Computed values

LuInS2 in R-3m, no. 166
functional: DFT-HSE06
calculated lowest direct bandgap: 2.55 eV

CaTeO4 (calcium tellurate) in Pbcn, no. 60
functional: DFT-r2SCAN
calculated lowest direct bandgap: 3.22 eV